Simulation summary

According to r2SCAN meta-GGA, InZn<sub>2</sub>Pd<sub>4</sub>Ca (space group No. 166) has an unscreened Drude plasma frequency ħω_p of 6.16 eV, a smallest eigenvalue of the unscreened plasma frequency tensor of 5.38 eV, a lowest plasmon frequency of 11.17 eV, a localized surface plasmon resonance quality factor −ε<sub>1</sub>/ε<sub>2</sub> at 633 nm of 0.73, a total solar absorptance of an opaque surface of 33 % and a visible transmittance T<sub>vis</sub> at a film thickness of 10 nm of 43 %.

According to r²SCAN+U+rVV10, C<sub>2</sub>H<sub>7</sub>FeO<sub>8</sub>P (space group No. 14) has an elastic constant C<sub>11</sub> of 76.9 GPa, an elastic constant C<sub>12</sub> of 23.9 GPa, an elastic constant C<sub>13</sub> of 28.7 GPa, an elastic constant C<sub>22</sub> of 104 GPa, an elastic constant C<sub>23</sub> of 42.5 GPa and an elastic constant C<sub>33</sub> of 83.8 GPa.

At the r2SCAN meta-GGA level, SnAlMg<sub>2</sub> (space group No. 11) shows a shortest Al–Sn bond length of 2.76 Å, a shortest Mg–Al bond length of 2.80 Å and a shortest Mg–Sn bond length of 2.87 Å.

At the r2SCAN meta-GGA level, Co<sub>2</sub>SrSi<sub>2</sub> (space group No. 70) shows an intraband plasma frequency of 2.94 eV, an rms electron group velocity at E<sub>F</sub> of 3.55 ×10⁵ m/s, a product of resistivity and mean free path of 21.7 ×10⁻¹⁶ Ω m², a minimum plasma frequency of 2.81 eV, an ω<sub>p</sub>,max of 3.02 eV and a best-axis ρλ of 20.5 ×10⁻¹⁶ Ω m².

At the r2SCAN meta-GGA level, the 121Sb Mössbauer spectrum of monoclinic CoSb2 (space group P21/c) shows a mean IS (vs. InSb) of -0.34 mm/s.

At the r2SCAN meta-GGA level, CePm2ErN4 (space group P2/m) shows an E<sub>f</sub> of -1.77 eV atom⁻¹.

At the HSE06 hybrid DFT level, C<sub>19</sub>H<sub>11</sub>NO<sub>2</sub>RuS (space group No. 2) shows a calculated lowest direct bandgap of 3.24 eV and a calculated energy gap including spin-orbit interaction of 3.22 eV.

At the r2SCAN meta-GGA level, GaRh<sub>4</sub>MgSc<sub>2</sub> (space group No. 166) shows an average volume of scandium atoms by Bader partitioning of 9.6 Å³, an average volume of magnesium atoms by Bader partitioning of 5.2 Å³, an average volume of rhodium atoms by Bader partitioning of 21.1 Å³ and an average volume of gallium atoms by Bader partitioning of 12.9 Å³.